| Crystal | Symmetry | System | Method | Calculated Eg^dir [eV] |
|---|---|---|---|---|
| Ga3PAs2 | Imm2, #44 | (010) surface, 6.0 Å thin film | hybrid DFT (HSE06) | 1.573 |